Computed values

We ran DFT (PBEsol) on the ledge along [1-10] on the (110)-oriented surface of molybdenum silicide (MoSi2) (C11b structure, unreconstructed, one layer high, from the vicinal (2 2 -1) surface with terraces 15.6 Å wide, lowest-energy edge termination in PBEsol at midway chemical potentials, whose least coordinated atom is Si with 5 neighbours, with 1 more Si atom per period than the crystal and its terraces would have) (remark: such dipoles came out smaller than the few measured ones) and found that its step dipole moment per period (positive if it lowers the work function) is -0.110 D.
We ran ωB97M-V//ωB97X-D3(BJ) on CrO2Cl2 + Si2H6 → CrH(O)2Cl + SiH3SiH2Cl (gas-phase ligand exchange) (remark: not checked against measurements; a species has a lower, rearranged form) and found that its reaction enthalpy at 298 K is -12.4 kJ/mol, its Gibbs energy of reaction at 100 °C and 1 bar is -22.2 kJ/mol, its Gibbs energy of reaction at 200 °C and 1 bar is -24.7 kJ/mol, its Gibbs energy of reaction at 300 °C and 1 bar is -27.0 kJ/mol and its Gibbs energy of reaction at 400 °C and 1 bar is -29.4 kJ/mol.